Tl2SeI4 (space group I4/mmm)
functional: optB88-vdW
reciprocal of the direction-averaged inverse hole effective mass: 0.919 mₑ
Voigt–Reuss–Hill shear modulus: 6.77 GPa
Young's modulus (Voigt–Reuss–Hill average): 17.51 GPa
elastic tensor component C11: 31.06 GPa
elastic tensor component C12: 8.43 GPa

MgZn5O6 (space group P31m)
functional: PBEsol
reciprocal of the direction-averaged inverse hole effective mass: 0.589 mₑ
Voigt–Reuss–Hill shear modulus: 40.61 GPa
Young's modulus (Voigt–Reuss–Hill average): 111.2 GPa
maximum zone-centre vibrational frequency of the computational cell: 538.4 cm⁻¹
ΔH_mix relative to ZnO (P63mc) and MgO (P63mc): -4.112 meV atom⁻¹
Hill-averaged Poisson ratio: 0.368

SnGe5N8 (space group Pm)
functional: r2SCAN
remark: doubtful
reciprocal of the direction-averaged inverse hole effective mass: 5.261 mₑ

Sr2CN2ClBr (space group Cm)
functional: PBEsol
remark: doubtful
reciprocal of the direction-averaged inverse hole effective mass: 1.684 mₑ

SrCaCl4 (space group P4/nmm), 2 + 2 superlattice
functional: TASK
remark: doubtful
reciprocal of the direction-averaged inverse hole effective mass: 1.080 mₑ

CaIn2TiO6 (space group R3)
functional: PBEsol
remark: doubtful
reciprocal of the direction-averaged inverse hole effective mass: 3.717 mₑ

K2PdS2 (space group Cmc21)
functional: PBEsol
remark: doubtful
reciprocal of the direction-averaged inverse hole effective mass: 1.450 mₑ

calcium magnesium silicide (space group F-43m)
functional: TASK
reciprocal of the direction-averaged inverse hole effective mass: 1.022 mₑ

HfRhBi (space group F-43m)
functional: PBEsol
reciprocal of the direction-averaged inverse hole effective mass: 0.211 mₑ
Voigt–Reuss–Hill shear modulus: 55.92 GPa
Young's modulus (Voigt–Reuss–Hill average): 148.1 GPa
elastic tensor component C11: 216.3 GPa
elastic tensor component C12: 102.0 GPa

Ca2Bi2O7 (space group P-1)
functional: r2SCAN
remark: doubtful
reciprocal of the direction-averaged inverse hole effective mass: 3.246 mₑ

In4AlAs5 (space group Imm2)
functional: r2SCAN
reciprocal of the direction-averaged inverse hole effective mass: 0.091 mₑ

In3Ga4P4As3 (space group R3m)
functional: r2SCAN
reciprocal of the direction-averaged inverse hole effective mass: 0.174 mₑ